RbNaMgP$_2$O$_7$ (space group Cmc2$_1$), negative charge carriers (e⁻); HSE06 + spin-orbit coupling; Seebeck coefficient at 600 K (doping 1e+18 per cm³): -508 μV/K; Seebeck coefficient at 600 K (doping 1e+19 per cm³): -312 μV/K; Seebeck coefficient at 600 K (doping 1e+20 per cm³): -134 μV/K
Bi$_6$HfO$_8$(PO$_4$)$_2$ (space group C2), negative charge carriers (e⁻); r2SCAN + spin-orbit coupling; Seebeck coefficient at 600 K (doping 1e+18 per cm³): -597 μV/K; Seebeck coefficient at 600 K (doping 1e+19 per cm³): -399 μV/K; Seebeck coefficient at 600 K (doping 1e+20 per cm³): -204 μV/K; Seebeck coefficient at 600 K (doping 1e+21 per cm³): -39 μV/K
Li$_5$TaO$_5$ (space group C2/c), holes in the valence band; r2SCAN + spin-orbit coupling; Seebeck coefficient at 600 K (doping 1e+18 per cm³): 828 μV/K; Seebeck coefficient at 600 K (doping 1e+19 per cm³): 630 μV/K; Seebeck coefficient at 600 K (doping 1e+20 per cm³): 432 μV/K; Seebeck coefficient at 600 K (doping 1e+21 per cm³): 233 μV/K
Cd$_3$Te$_2$S (space group P3m1), holes in the valence band; HSE06 + spin-orbit coupling; Seebeck coefficient at 600 K (doping 1e+18 per cm³): 481 μV/K; Seebeck coefficient at 600 K (doping 1e+19 per cm³): 286 μV/K; Seebeck coefficient at 600 K (doping 1e+20 per cm³): 110 μV/K; Seebeck coefficient at 600 K (doping 1e+21 per cm³): 61 μV/K
TaVO$_5$ (space group P2$_1$/c), negative charge carriers (e⁻); r2SCAN + spin-orbit coupling; Seebeck coefficient at 600 K (doping 1e+18 per cm³): -574 μV/K; Seebeck coefficient at 600 K (doping 1e+19 per cm³): -378 μV/K; Seebeck coefficient at 600 K (doping 1e+20 per cm³): -194 μV/K; Seebeck coefficient at 600 K (doping 1e+21 per cm³): -40 μV/K
PrPt3B (space group P4mm), holes; HSE; Seebeck coefficient at 600 K (doping 1e+18 per cm³): 1 μV/K; Seebeck coefficient at 600 K (doping 1e+19 per cm³): 1 μV/K; Seebeck coefficient at 600 K (doping 1e+20 per cm³): 1 μV/K; Seebeck coefficient at 600 K (doping 1e+21 per cm³): 4 μV/K
Pt$_3$Ge (space group I4/mcm), negative charge carriers (e⁻); r2SCAN + spin-orbit coupling (remark: The undoped crystal's own electrons and holes change the coefficient by 10 μV/K or more up to 10²⁰ per cm³ at 300 K, up to 10²¹ at 600 K and up to 10²¹ at 900 K, and the second set's often at heavier doping and lower temperature too. Those values, of which some even have their sign reversed, hang on the overlap, and on giving electrons and holes the same relaxation time. HSE06 gives these bands no gap); Seebeck coefficient at 600 K (doping 1e+18 per cm³): 31 μV/K; Seebeck coefficient at 600 K (doping 1e+19 per cm³): 30 μV/K; Seebeck coefficient at 600 K (doping 1e+20 per cm³): 22 μV/K; Seebeck coefficient at 600 K (doping 1e+21 per cm³): -40 μV/K
zinc indium aluminum fluoride ZnInAlF6 (space group Imma, No. 74), conduction-band electrons; r2SCAN + spin-orbit coupling; Seebeck coefficient at 600 K (doping 1e+18 per cm³): -706 μV/K; Seebeck coefficient at 600 K (doping 1e+19 per cm³): -508 μV/K; Seebeck coefficient at 600 K (doping 1e+20 per cm³): -312 μV/K; Seebeck coefficient at 600 K (doping 1e+21 per cm³): -133 μV/K
alpha-AgGaO$_2$, holes in the valence band; r2SCAN + spin-orbit coupling (remark: The undoped crystal's own electrons and holes change the coefficient by 10 μV/K or more up to 10¹⁸ per cm³ at 900 K, and the second set's often at heavier doping and lower temperature too. Those values hang on the gap, and on giving electrons and holes the same relaxation time. r2SCAN usually makes a gap too narrow. HSE06 gives these bands a gap of 2.01 eV); Seebeck coefficient at 600 K (doping 1e+18 per cm³): 782 μV/K; Seebeck coefficient at 600 K (doping 1e+19 per cm³): 584 μV/K; Seebeck coefficient at 600 K (doping 1e+20 per cm³): 386 μV/K; Seebeck coefficient at 600 K (doping 1e+21 per cm³): 195 μV/K
Li2In2SiS6 (space group Cc), holes; HSE06 + spin-orbit coupling; Seebeck coefficient at 600 K (doping 1e+18 per cm³): 693 μV/K; Seebeck coefficient at 600 K (doping 1e+19 per cm³): 495 μV/K; Seebeck coefficient at 600 K (doping 1e+20 per cm³): 302 μV/K; Seebeck coefficient at 600 K (doping 1e+21 per cm³): 132 μV/K
TiGeO$_4$ (space group Cmmm), holes in the valence band; HSE06 + spin-orbit coupling; Seebeck coefficient at 600 K (doping 1e+18 per cm³): 651 μV/K; Seebeck coefficient at 600 K (doping 1e+19 per cm³): 454 μV/K; Seebeck coefficient at 600 K (doping 1e+20 per cm³): 260 μV/K; Seebeck coefficient at 600 K (doping 1e+21 per cm³): 98 μV/K
ordered Ga$_{0.5}$Al$_{0.5}$N (space group I$\bar{4}$2d), holes in the valence band; HSE06 + spin-orbit coupling; Seebeck coefficient at 600 K (doping 1e+18 per cm³): 764 μV/K; Seebeck coefficient at 600 K (doping 1e+19 per cm³): 566 μV/K; Seebeck coefficient at 600 K (doping 1e+20 per cm³): 369 μV/K; Seebeck coefficient at 600 K (doping 1e+21 per cm³): 182 μV/K
pseudocubic Si3P4 (space group P-43m), holes; r2SCAN + spin-orbit coupling (remark: The undoped crystal's own electrons and holes change the coefficient by 10 μV/K or more up to 10¹⁸ per cm³ at 600 K and up to 10¹⁹ at 900 K, and the second set's often at heavier doping and lower temperature too. Those values hang on the gap, and on giving electrons and holes the same relaxation time. r2SCAN usually makes a gap too narrow. HSE06 gives these bands a gap of 1.02 eV); Seebeck coefficient at 600 K (doping 1e+18 per cm³): 582 μV/K; Seebeck coefficient at 600 K (doping 1e+19 per cm³): 527 μV/K; Seebeck coefficient at 600 K (doping 1e+20 per cm³): 334 μV/K; Seebeck coefficient at 600 K (doping 1e+21 per cm³): 155 μV/K
MgB9N (space group R-3m), holes; r2SCAN + spin-orbit coupling; Seebeck coefficient at 600 K (doping 1e+18 per cm³): 676 μV/K; Seebeck coefficient at 600 K (doping 1e+19 per cm³): 478 μV/K; Seebeck coefficient at 600 K (doping 1e+20 per cm³): 282 μV/K; Seebeck coefficient at 600 K (doping 1e+21 per cm³): 110 μV/K
ordered Ba$_{0.5}$Ca$_{0.5}$O$_2$ (space group P$\bar{1}$), negative charge carriers (e⁻); HSE06 + spin-orbit coupling; Seebeck coefficient at 600 K (doping 1e+18 per cm³): -567 μV/K; Seebeck coefficient at 600 K (doping 1e+19 per cm³): -370 μV/K; Seebeck coefficient at 600 K (doping 1e+20 per cm³): -185 μV/K; Seebeck coefficient at 600 K (doping 1e+21 per cm³): -67 μV/K
zircon-type HoPO$_4$, holes in the valence band; r2SCAN + spin-orbit coupling; Seebeck coefficient at 600 K (doping 1e+18 per cm³): 807 μV/K; Seebeck coefficient at 600 K (doping 1e+19 per cm³): 609 μV/K; Seebeck coefficient at 600 K (doping 1e+20 per cm³): 412 μV/K; Seebeck coefficient at 600 K (doping 1e+21 per cm³): 232 μV/K
ordered W$_{0.25}$Mo$_{0.75}$S$_2$ (space group P$\bar{6}$m2), negative charge carriers (e⁻); r2SCAN + spin-orbit coupling (remark: The undoped crystal's own electrons and holes change the coefficient by 10 μV/K or more up to 10¹⁸ per cm³ at 900 K, and the second set's often at heavier doping and lower temperature too. Those values hang on the gap, and on giving electrons and holes the same relaxation time. r2SCAN usually makes a gap too narrow); Seebeck coefficient at 600 K (doping 1e+18 per cm³): -718 μV/K; Seebeck coefficient at 600 K (doping 1e+19 per cm³): -520 μV/K; Seebeck coefficient at 600 K (doping 1e+20 per cm³): -323 μV/K; Seebeck coefficient at 600 K (doping 1e+21 per cm³): -138 μV/K
SrCaMo2O8 (space group I-4m2), holes; HSE06 + spin-orbit coupling (remark: The holes are so heavy that they may hop rather than move in bands, which the calculation assumes); Seebeck coefficient at 600 K (doping 1e+18 per cm³): 876 μV/K; Seebeck coefficient at 600 K (doping 1e+19 per cm³): 678 μV/K; Seebeck coefficient at 600 K (doping 1e+20 per cm³): 480 μV/K; Seebeck coefficient at 600 K (doping 1e+21 per cm³): 282 μV/K
ordered WSe$_{0.5}$S$_{1.5}$ (space group P$\bar{6}$m2), holes in the valence band; r2SCAN + spin-orbit coupling (remark: The undoped crystal's own electrons and holes change the coefficient by 10 μV/K or more up to 10¹⁸ per cm³ at 900 K, and the second set's often at heavier doping and lower temperature too. Those values hang on the gap, and on giving electrons and holes the same relaxation time. r2SCAN usually makes a gap too narrow. HSE06 gives these bands a gap of 1.14 eV); Seebeck coefficient at 600 K (doping 1e+18 per cm³): 510 μV/K; Seebeck coefficient at 600 K (doping 1e+19 per cm³): 314 μV/K; Seebeck coefficient at 600 K (doping 1e+20 per cm³): 146 μV/K; Seebeck coefficient at 600 K (doping 1e+21 per cm³): 58 μV/K
Sr$_3$La$_4$O$_9$ (space group Cc), negative charge carriers (e⁻); r2SCAN + spin-orbit coupling; Seebeck coefficient at 600 K (doping 1e+18 per cm³): -692 μV/K; Seebeck coefficient at 600 K (doping 1e+19 per cm³): -494 μV/K; Seebeck coefficient at 600 K (doping 1e+20 per cm³): -298 μV/K; Seebeck coefficient at 600 K (doping 1e+21 per cm³): -118 μV/K
ordered Sn$_{0.5}$Ge$_{0.5}$S (space group Pmc2$_1$), holes in the valence band; HSE06 + spin-orbit coupling; Seebeck coefficient at 600 K (doping 1e+18 per cm³): 529 μV/K; Seebeck coefficient at 600 K (doping 1e+19 per cm³): 335 μV/K; Seebeck coefficient at 600 K (doping 1e+20 per cm³): 178 μV/K; Seebeck coefficient at 600 K (doping 1e+21 per cm³): 105 μV/K
InSb2Se (space group C2/m), electrons; HSE06 + spin-orbit coupling; Seebeck coefficient at 600 K (doping 1e+18 per cm³): 1 μV/K; Seebeck coefficient at 600 K (doping 1e+19 per cm³): -155 μV/K; Seebeck coefficient at 600 K (doping 1e+20 per cm³): -164 μV/K; Seebeck coefficient at 600 K (doping 1e+21 per cm³): -69 μV/K
SbB3O6 (space group C2), electrons; HSE06 + spin-orbit coupling; Seebeck coefficient at 600 K (doping 1e+18 per cm³): -577 μV/K; Seebeck coefficient at 600 K (doping 1e+19 per cm³): -380 μV/K; Seebeck coefficient at 600 K (doping 1e+20 per cm³): -192 μV/K; Seebeck coefficient at 600 K (doping 1e+21 per cm³): -64 μV/K
LuBiO$_3$ (space group Pnma), holes in the valence band; HSE06 + spin-orbit coupling; Seebeck coefficient at 600 K (doping 1e+18 per cm³): 675 μV/K; Seebeck coefficient at 600 K (doping 1e+19 per cm³): 477 μV/K; Seebeck coefficient at 600 K (doping 1e+20 per cm³): 284 μV/K; Seebeck coefficient at 600 K (doping 1e+21 per cm³): 127 μV/K